When a Ti atom (in C6H18N3Ti; bonded to 3 N, and to O of the surface) of the adsorbed product of the step O-H* + Ti(NMe2)4 → O-Ti(NMe2)3* + HNMe2 on Si0.5Ge0.5(100) with Si–OH and Ge–H on every dimer, alternating sides along the dimer row (surface coverage 0.82 nm⁻²) is calculated with r2SCAN on r2SCAN+rVV10 geometries (remark: one random arrangement of the alloy; the product may have lower forms; less sure, as electrons probably drifted into a level that the hole pulls down), the Bader atomic charge q(Ti) in the core-hole final state, hole charge counted is 1.80 e and the Bader electrons gained by the adsorbate upon core-hole creation (overestimates the charge transfer) is 0.31. When interstitial Ti in a-SiCN:H with 39 at.% H (q = 0, ensemble mean over amorphous models, lowest-energy site in each) is calculated with r2SCAN (remark: the glass is a bond-switching model), the q_Bader(Ti) is 1.79 e and the spin moment of the whole cell (N↑ − N↓) is 0.5 μ_B. We ran r2SCAN on Ti on Hf's site next to Y on Hf's site in monoclinic HfO2 in P21/c (charge -1, atom: Ti with 7 O at 1.82 to 2.47 Å, part of the defect) and found that its Ti Bader charge q (ground state) is 2.31 e. We ran r2SCAN on Ti migration by the vacancy mechanism in RuSi in Pm-3m (on Ru's site, paired with a vacancy of Ru) and found that its QTAIM charge of Ti in the ground-state configuration is 1.21 e, its magnetic moment of the titanium atom in the minimum-energy configuration is 0.94 μ_B, its relaxation volume Ω_rel of the lowest-energy state is -1.5 Å^3, its minimum Ti-Si distance in the ground state is 2.55 Å and its minimum Ti-Ru distance in the ground state is 2.89 Å.